Computed values

| formula | space group | system | experiment | theory | remark | result |
|---|---|---|---|---|---|---|
| trigonal KSc2Br6 | P-31m | - | - | r2SCAN | - | average DOS within approximately ±0.2 eV of the Fermi level 1.125 states/eV per atom |
| monoclinic ZrTi2V6 | C2/m | - | - | SevenNet-l3i5 (machine-learned potential) | - | cell volume per atom 15.2 A^3/atom |
| NaLaRu2O6 | P4/mmm | - | - | SCAN | - | magnetic moment per atom 0.40 Bohr magnetons per atom |
| triclinic CuV2O6 | P-1 | uniaxially strained by -1% along [001] | - | HSE06 | doubtful | hole eff. mass (directional harmonic avg.) 2.761 m_0 |
| In2Al3AsSb4 | Cm | on the lattice of Ga2Al3AsSb4 | - | r2SCAN | - | nearest-neighbor distance averaged over all atoms 2.560 Å; mean distance between the indium site and the 4 closest atoms 2.716 Å |
| monoclinic MoSe2 | C2/m | under biaxial strain of +0.75% in the (100) plane | unstrained MoSe2 (2H, P63/mmc): band gap 1.1 eV (indirect, bulk) | r²SCAN+rVV10 | - | calculated electronic band gap 0.00 eV |
| Sn3SSeTe | C2/m | C2 order with 57% unlike pairs | - | BEEF-vdW | doubtful: it includes the strain energy of another functional's geometry | ΔE relative to the Imm2 configuration 0.521 meV atom⁻¹ |
| orthorhombic Cu3AgTiTe4 | I222 | - | - | r2SCAN | - | electron effective mass m* 0.84 m_0 |
| rhombohedral Au4Co3IrTe8 | R-3m | - | - | HSE06 | doubtful | calculated E_g^dir 0.857 eV |
| monoclinic Nb4Ru5Cu | C2/m | - | - | r2SCAN | - | enthalpy of formation -0.22 eV/atom |
| tetragonal NbV3 | P4/nmm | - | - | r2SCAN | - | cell volume per atom 14.5 A^3/atom |
| orthorhombic LuGaO3 | Imma | - | - | WC | without LO-TO splitting | ω_max(Γ) 696 1/cm |
| BaSrAu3 | Amm2 | at 4 GPa | - | MACE-MPA-0 (machine-learned potential) | - | cell volume per atom 27.6 A^3/atom |
| tetragonal Zr2ZnAl | P4/mmm | - | - | r2SCAN | - | cell volume per atom 18.7 A^3/atom |
| tetragonal MgCuZn2O4 | I-42m | - | - | PBEsol+DMFT | - | calculated electronic band gap 3.48 eV |
| orthorhombic Y2Sc2BiSe3 | Cmmm | - | - | PBEsol | - | incompressibility 79 GPa |